First-principles data

| formula | space group | theory | remark | energy relative to the composition-weighted average of TaVO5 and NbVO5 in their Pmc21 forms [meV atom⁻¹] |
|---|---|---|---|---|
| monoclinic ordered Ta0.5Nb0.5VO5 | Pm | PBE0 | doubtful: it includes the strain energy of another functional's geometry | 0.060 |